a single Ge adatom on monolayer h-BN by HSE06//r2SCAN+rVV10 (remark: the same calculation in r2SCAN+rVV10 missed its lab check on barriers) => activation energy for adatom hopping along the easiest direction 0.284 eV
monoclinic ZrO2 (P21/c), C on O's site next to Y on Zr's site, charge +3, on the O site with 3 Zr at 2.05 to 2.16 Å, atom: C with 2 O at 1.30 to 1.33 Å and 2 Zr at 2.45 to 2.62 Å, part of the defect by PBEsol ΔSCF on r2SCAN geometries (remark: such values missed their lab check; less sure, as charge may have moved towards the hole) => ΔEB(C 1s) relative to C_i (q = +4) -3.01 eV
amorphous In-Ga-Zn oxide (In:Ga:Zn = 3:2:1), O atom (bonded to 1 In, 1 Ga and 2 Zn; 3.26 Å from the defect) at an O vacancy holding two H (charge 0; as two H on metals; the missing O was bonded to 2 In, 1 Ga and 1 Zn; nearest metals Zn at 1.7 Å, Ga at 2.0 Å, In at 2.8 Å, In at 2.8 Å and In at 3.2 Å) by HSE06 on r2SCAN geometries (remark: such values missed their lab check; a learned potential made the glass; includes a lasting rearrangement of the glass) => ¹⁷O quadrupole coupling C_Q (eQV_zz/h) 2.28 MHz
rhodium silicide (Pnma), In replacing Si (In_Si), rich limits from the elemental reference phases or the onset of spontaneous vacancy formation, neglecting secondary compound phases by r²SCAN (remark: not checked against measurements) => In impurity formation energy in the Rh-rich limit, referenced to bulk In 0.17 eV, In impurity formation energy in the Si-rich limit, referenced to bulk In 1.86 eV
Ti2N (P42/mnm), He migration by the interstitial mechanism, in the slowest direction, within the (001) plane by PBEsol + harmonic transition-state theory on rescaled r2SCAN geometries and vibrations (remark: not checked against measurements; in at least one functional the barrier is too small to resolve; rough, as the barrier is comparable to kT) => log₁₀ D (D in m²/s) at 100 °C -16.5, log₁₀ D (D in m²/s) at 400 °C -12.3, log₁₀ D (D in m²/s) at 800 °C -10.5, effective activation energy of diffusivity, −kB d(ln D)/d(1/T), at 400 °C 0.68 eV, log10 of the diffusion pre-exponential factor D0 (m²/s) at 400 °C -7.2
cubic yttria, N replacing O complexed with N replacing O (N_O–N_O), charge +3, spin 1/2, about C1 symmetry, nucleus: Y with 5 O at 2.13 to 2.29 Å and 1 N at 2.58 Å, 2.58 Å from the atom with the most spin by r2SCAN on HSE06 geometries => net spin within the atom's Voronoi cell 0.015 electrons
Ruddlesden-Popper Sr4Ti3O10 with 4 Pb for Sr in 2 formula units, lowest arrangement found, stress-free, space group P1, the ideal Ruddlesden-Popper cell's axes a ≤ b, single domain at 0 K and fixed strain by r2SCAN+rVV10 with PBEsol's Born charges and ε∞ (remark: this method missed its lab check; the cell is polar, so this may be a frozen ferroelectric's response; its symmetry isn't settled) => dielectric constant along a between fields of ±1 MV/cm 107, P_ind at 1 MV/cm along the less polarizable of +a and −a 9.33 μC/cm², energy storage density (ESD) at 1 MV/cm in the stiffer of the ±a directions 4.27 J/cm³, induced polarization along the a axis at 1 MV/cm for the softer field polarity 9.48 μC/cm², energy stored per unit volume at 1 MV/cm along a, in the more easily polarised sense 4.37 J/cm³
lone cobalt adatom on a pseudomorphic Ru monolayer film on Ir(111) by transition-state theory on RPBE with r2SCAN+rVV10's prefactor (remark: not checked against measurements; the added element's arrangement is assumed) => single-path hopping rate in the most favourable direction at 25 °C 1.1e+08 s⁻¹, single-path hopping rate in the most favourable direction at 100 °C 8.6e+08 s⁻¹, single-path hopping rate in the most favourable direction at 250 °C 9.1e+09 s⁻¹, single-path hopping rate in the most favourable direction at 400 °C 3.4e+10 s⁻¹
Hf(CH3)(NH2)Cp2 adsorbed on Hf/N-terminated HfN(100) by r2SCAN+rVV10//rev-vdW-DF2 (remark: the same calculation in rev-vdW-DF2 missed its lab check) => reaction energy to form it from solid hafnium and gaseous CH4, NH3 and H2 8.31 eV
vacant O site near the boundary between non-crystalline Hf0.5Zr0.5O2 and non-crystalline SiO2, 0.3 Å into the amorphous Hf0.5Zr0.5O2 from interface 1, total charge 0, reaction: the O vacancy + H2 → 2 H on its cations by r²SCAN (remark: one path at one site in one model; the H2 is bound to the site; not checked against measurements) => reverse reaction barrier 1.25 eV
a Ge dangling bond (backed by three Ge) near the interface of HfO2 on Ge(001), 0.6 Å into the Ge from interface 1, the upper (001) face of Ge against HfO2, total charge 0, reaction: Ge-H → H in one of that atom's back bonds by r²SCAN (remark: one path at one site in one model; the bonds that change differ from those named; not checked against measurements) => reverse reaction barrier 0.12 eV
single interstitial Co atom in a-Ga2O3, charge state q = +3, electron chemical potential at midgap, average over the cells' most stable sites by PBEsol on r2SCAN geometries (remark: not checked against measurements; a learned potential made the glass) => solution energy relative to bulk Co -0.30 eV, solution energy referenced to the isolated Co atom -6.12 eV